Computed values

Formula; Space group; Case; Method; Result
tetragonal KZnHF2; P4/mmm; -; the Bethe-Salpeter equation (on r2SCAN's bands); "BSE-calculated electron–hole binding energy of the lowest-lying spin-singlet exciton 0.659 eV; energy of the first bright exciton relative to the lowest singlet exciton 0.000 meV; total oscillator strength f_tot of the first bright exciton 2.78 per nm³; polarization-maximized oscillator strength of the lowest bright excitonic transition 8.3 per nm³; ΔE_ST 399.2 meV"
orthorhombic antimony trioxide; Iba2; -; the Bethe-Salpeter equation (on r2SCAN's bands); BSE-calculated electron–hole binding energy of the lowest-lying spin-singlet exciton 0.265 eV
cubic cesium zirconium chloride; Fm-3m; -; the Bethe-Salpeter equation (on r2SCAN's bands); "BSE-calculated electron–hole binding energy of the lowest-lying spin-singlet exciton 1.914 eV; splitting between the lowest singlet exciton and the first bright exciton 356 meV; total oscillator strength f_tot of the first bright exciton 1.18 per nm³; polarization-maximized oscillator strength of the lowest bright excitonic transition 1.2 per nm³; ΔE_ST 216.1 meV"
Hf3TiO8; P2; gap: G0W0; the Bethe-Salpeter equation (on r2SCAN's bands); "BSE-calculated electron–hole binding energy of the lowest-lying spin-singlet exciton 1.019 eV; energy of the first bright exciton relative to the lowest singlet exciton 305 meV; energy of the first non-dark singlet exciton relative to the lowest singlet 0.000 meV; ΔE_ST 102.6 meV"
monoclinic rubidium tantalate; C2/m; gap: G0W0; the Bethe-Salpeter equation (on r2SCAN's bands); "BSE-calculated electron–hole binding energy of the lowest-lying spin-singlet exciton 1.293 eV; energy of the first bright exciton relative to the lowest singlet exciton 419 meV; energy of the first non-dark singlet exciton relative to the lowest singlet 224 meV; total oscillator strength f_tot of the first bright exciton 0.58 per nm³; polarization-maximized oscillator strength of the lowest bright excitonic transition 1.7 per nm³; ΔE_ST 135.7 meV"
tetragonal cesium borohydride; P4/nmm; -; the Bethe-Salpeter equation (on r2SCAN's bands); "BSE-calculated electron–hole binding energy of the lowest-lying spin-singlet exciton 1.269 eV; energy of the first bright exciton relative to the lowest singlet exciton 212 meV; total oscillator strength f_tot of the first bright exciton 20.35 per nm³"
CsCuO; Cmcm; -; the Bethe-Salpeter equation (on r2SCAN's bands); "BSE-calculated electron–hole binding energy of the lowest-lying spin-singlet exciton 0.506 eV; energy of the first bright exciton relative to the lowest singlet exciton 0.000 meV; total oscillator strength f_tot of the first bright exciton 1.42 per nm³; polarization-maximized oscillator strength of the lowest bright excitonic transition 4.3 per nm³; ΔE_ST 45.1 meV"
rhombohedral Hg3(SO4)S2; R3m; -; the Bethe-Salpeter equation (on r2SCAN's bands); "BSE-calculated electron–hole binding energy of the lowest-lying spin-singlet exciton 0.720 eV; energy of the first bright exciton relative to the lowest singlet exciton 0.000 meV; total oscillator strength f_tot of the first bright exciton 0.14 per nm³; polarization-maximized oscillator strength of the lowest bright excitonic transition 0.2 per nm³; ΔE_ST 44.3 meV"
monoclinic NiP2S6; P2; -; the Bethe-Salpeter equation (on r2SCAN's bands); "BSE-calculated electron–hole binding energy of the lowest-lying spin-singlet exciton 0.624 eV; ΔE_ST 656.8 meV"
orthorhombic SrMgHF3; Cmc21; -; the Bethe-Salpeter equation (on r2SCAN's bands); "BSE-calculated electron–hole binding energy of the lowest-lying spin-singlet exciton 1.746 eV; energy of the first bright exciton relative to the lowest singlet exciton 0.000 meV; total oscillator strength f_tot of the first bright exciton 3.51 per nm³; polarization-maximized oscillator strength of the lowest bright excitonic transition 10.5 per nm³; ΔE_ST 707.5 meV"
NH4(Cl2)2Cl; I-42m; -; the Bethe-Salpeter equation (on r2SCAN's bands); "BSE-calculated electron–hole binding energy of the lowest-lying spin-singlet exciton 2.608 eV; energy of the first bright exciton relative to the lowest singlet exciton 1524 meV; energy of the first non-dark singlet exciton relative to the lowest singlet 1524 meV; total oscillator strength f_tot of the first bright exciton 0.21 per nm³; polarization-maximized oscillator strength of the lowest bright excitonic transition 0.3 per nm³; ΔE_ST 818.4 meV"
rhombohedral Li3SbO3; R3m; -; the Bethe-Salpeter equation (on r2SCAN's bands); "BSE-calculated electron–hole binding energy of the lowest-lying spin-singlet exciton 0.848 eV; energy of the first bright exciton relative to the lowest singlet exciton 0.000 meV; total oscillator strength f_tot of the first bright exciton 2.36 per nm³; polarization-maximized oscillator strength of the lowest bright excitonic transition 7.1 per nm³; ΔE_ST 803.8 meV"
monoclinic HgHCO2; C2/m; -; the Bethe-Salpeter equation (on r2SCAN's bands); "BSE-calculated electron–hole binding energy of the lowest-lying spin-singlet exciton 1.022 eV; energy of the first bright exciton relative to the lowest singlet exciton 74 meV; energy of the first non-dark singlet exciton relative to the lowest singlet 74 meV; total oscillator strength f_tot of the first bright exciton 3.51 per nm³; polarization-maximized oscillator strength of the lowest bright excitonic transition 10.5 per nm³; ΔE_ST 447.0 meV"
tetragonal Li5Si3B5O16; P-4; gap: G0W0; the Bethe-Salpeter equation (on r2SCAN's bands); "BSE-calculated electron–hole binding energy of the lowest-lying spin-singlet exciton 0.886 eV; energy of the first non-dark singlet exciton relative to the lowest singlet 0.000 meV; ΔE_ST 63.5 meV"
tetragonal NH4IBr2; P-42m; -; the Bethe-Salpeter equation (on r2SCAN's bands); "BSE-calculated electron–hole binding energy of the lowest-lying spin-singlet exciton 1.028 eV; ΔE_ST 535.4 meV"
CoSc3O6; R3; -; the Bethe-Salpeter equation (on r2SCAN's bands); "BSE-calculated electron–hole binding energy of the lowest-lying spin-singlet exciton 1.935 eV; ΔE_ST 669.1 meV"
Tl2ReNCl4; P4mm; -; the Bethe-Salpeter equation (on r2SCAN's bands); "BSE-calculated electron–hole binding energy of the lowest-lying spin-singlet exciton 1.144 eV; ΔE_ST 401.7 meV"
Sn2OF2; P21/m; -; the Bethe-Salpeter equation (on r2SCAN's bands); BSE-calculated electron–hole binding energy of the lowest-lying spin-singlet exciton 0.329 eV
monoclinic NaLiTiSe3; Cm; -; the Bethe-Salpeter equation (on r2SCAN's bands); "BSE-calculated electron–hole binding energy of the lowest-lying spin-singlet exciton 0.433 eV; energy of the first bright exciton relative to the lowest singlet exciton 0.000 meV; energy of the first non-dark singlet exciton relative to the lowest singlet 0.000 meV; ΔE_ST 57.5 meV"
tetragonal Li2MgH4; I4/mmm; -; the Bethe-Salpeter equation (on r2SCAN's bands); "BSE-calculated electron–hole binding energy of the lowest-lying spin-singlet exciton 0.727 eV; energy of the first non-dark singlet exciton relative to the lowest singlet 3 meV"
monoclinic AlSeCl; P21/m; gap: HSE06; the Bethe-Salpeter equation (on r2SCAN's bands); "BSE-calculated electron–hole binding energy of the lowest-lying spin-singlet exciton 0.534 eV; energy of the first bright exciton relative to the lowest singlet exciton 499 meV; ΔE_ST 168.9 meV"
cubic elpasolite Cs2KYF6; -; -; the Bethe-Salpeter equation (on r2SCAN's bands); "BSE-calculated electron–hole binding energy of the lowest-lying spin-singlet exciton 1.659 eV; energy of the first bright exciton relative to the lowest singlet exciton 81 meV; total oscillator strength f_tot of the first bright exciton 0.65 per nm³; ΔE_ST 280.1 meV"
rhombohedral SnP2S6; R3; -; the Bethe-Salpeter equation (on r2SCAN's bands); BSE-calculated electron–hole binding energy of the lowest-lying spin-singlet exciton 0.346 eV
trigonal calcium metaniobate; P-3; -; the Bethe-Salpeter equation (on r2SCAN's bands); "BSE-calculated electron–hole binding energy of the lowest-lying spin-singlet exciton 1.070 eV; energy of the first bright exciton relative to the lowest singlet exciton 55 meV; energy of the first non-dark singlet exciton relative to the lowest singlet 55 meV; total oscillator strength f_tot of the first bright exciton 2.71 per nm³; polarization-maximized oscillator strength of the lowest bright excitonic transition 4.1 per nm³; ΔE_ST 340.6 meV"
orthorhombic GaNbCl7; Immm; -; the Bethe-Salpeter equation (on r2SCAN's bands); "BSE-calculated electron–hole binding energy of the lowest-lying spin-singlet exciton 1.919 eV; ΔE_ST 408.7 meV"
ThO2; P-3m1; gap: G0W0; the Bethe-Salpeter equation (on r2SCAN's bands); "BSE-calculated electron–hole binding energy of the lowest-lying spin-singlet exciton 1.067 eV; energy of the first bright exciton relative to the lowest singlet exciton 148 meV; total oscillator strength f_tot of the first bright exciton 3.00 per nm³; ΔE_ST 185.7 meV"
KCa2YO4; Cmmm; gap: G0W0; the Bethe-Salpeter equation (on r2SCAN's bands); "BSE-calculated electron–hole binding energy of the lowest-lying spin-singlet exciton 0.571 eV; ΔE_ST 61.2 meV"
tetragonal ordered Hg0.5Zn0.5Cl2; P-42c; -; the Bethe-Salpeter equation (on r2SCAN's bands); "BSE-calculated electron–hole binding energy of the lowest-lying spin-singlet exciton 0.613 eV; energy of the first bright exciton relative to the lowest singlet exciton 0.000 meV; total oscillator strength f_tot of the first bright exciton 1.26 per nm³; polarization-maximized oscillator strength of the lowest bright excitonic transition 3.8 per nm³; ΔE_ST 452.5 meV"
alpha-sodium hydroxide; -; -; the Bethe-Salpeter equation (on r2SCAN's bands); "BSE-calculated electron–hole binding energy of the lowest-lying spin-singlet exciton 1.327 eV; energy of the first bright exciton relative to the lowest singlet exciton 0.000 meV; energy of the first non-dark singlet exciton relative to the lowest singlet 0.000 meV; total oscillator strength f_tot of the first bright exciton 1.85 per nm³; polarization-maximized oscillator strength of the lowest bright excitonic transition 5.6 per nm³; ΔE_ST 243.9 meV"
GaTaF6; Fm-3m; -; the Bethe-Salpeter equation (on r2SCAN's bands); "BSE-calculated electron–hole binding energy of the lowest-lying spin-singlet exciton 1.729 eV; energy of the first bright exciton relative to the lowest singlet exciton 0.000 meV; total oscillator strength f_tot of the first bright exciton 0.19 per nm³; polarization-maximized oscillator strength of the lowest bright excitonic transition 0.2 per nm³; ΔE_ST 1260.9 meV"
hexagonal InGe2Cl6F; P-6m2; -; the Bethe-Salpeter equation (on r2SCAN's bands); "BSE-calculated electron–hole binding energy of the lowest-lying spin-singlet exciton 0.588 eV; energy of the first bright exciton relative to the lowest singlet exciton 162 meV; total oscillator strength f_tot of the first bright exciton 0.27 per nm³; polarization-maximized oscillator strength of the lowest bright excitonic transition 0.4 per nm³; ΔE_ST 260.1 meV"
trigonal Cs3As5O9; P31m; -; the Bethe-Salpeter equation (on r2SCAN's bands); "BSE-calculated electron–hole binding energy of the lowest-lying spin-singlet exciton 1.038 eV; energy of the first bright exciton relative to the lowest singlet exciton 43 meV; energy of the first non-dark singlet exciton relative to the lowest singlet 43 meV; total oscillator strength f_tot of the first bright exciton 2.47 per nm³; polarization-maximized oscillator strength of the lowest bright excitonic transition 3.7 per nm³; ΔE_ST 664.5 meV"